Computed values

crystal & space group & theory & calculated absorption onset energy minus bandgap [eV] & optical absorption edge at 10 μm⁻¹ (direct transitions only) [eV] & direct contribution to the absorption coefficient at 589 nm [per μm] & maximum theoretical PV efficiency for a 0.5-micrometer-thick absorber (direct absorption only) [%] \\
\hline
triclinic RbSeS$_{4}$ & #2 & r2SCAN+rVV10 shifted to the HSE06 gap & 0.17 & 2.37 & 1.8 & 22.0 \\
monoclinic CrInS$_{3}$ & #11 & r2SCAN+rVV10 shifted to the HSE06 gap & 0.57 & 2.75 & 0.00 & 12.5 \\
SrSiP2 & I-42d & r2SCAN shifted to the HSE06 gap & 0.77 & 3.23 & 0.037 & 8.7 \\
triclinic LaNiO$_{4}$ & #2 & r2SCAN+U shifted to the HSE06 gap & 0.28 & 3.02 & 0.00 & 7.5 \\
orthorhombic NpLi$_{2}$Se$_{3}$ & #65 & r2SCAN shifted to the HSE06 gap & 0.28 & 2.54 & 3.2 & 21.0 \\
TiTe5 & Cm & r2SCAN shifted to the HSE06 gap with spin–orbit coupling & 0.21 & 0.74 & 62 & 2.7 \\
LiCrAmF6 & P21/c & r2SCAN+U shifted to the HSE06 gap & 0.01 & 0.52 & 0.00 & 9.1 \\
trigonal PbCm$_{2}$Br$_{2}$ & #164 & r2SCAN+rVV10 shifted to the HSE06 gap & 0.35 & 0.86 & 27 & 6.7 \\
orthorhombic Be$_{2}$Te$_{7}$Cl$_{6}$ & #58 & r2SCAN+rVV10 shifted to the HSE06 gap & 0.42 & 2.32 & 0.00 & 14.2 \\
CuCr2O4 & I41/amd & r2SCAN+U shifted to the HSE06 gap & 0.18 & 2.31 & 0.00 & 15.1 \\
chalcopyrite Ga$_{2}$AsP & - & r2SCAN shifted to the HSE06 gap & 0.05 & 3.07 & 0.95 & 19.3 \\
Cs$_2$LiScSb$_2$ & Ibam & r2SCAN+rVV10 shifted to the HSE06 gap & 0.34 & 2.38 & 7.1 & 22.0 \\